LAK gives CoPtCu (space group Imm2, orthorhombic) a spin polarization ratio near the Fermi energy of -57.15 % and a largest atomic spin magnetic moment of 2.178 μB.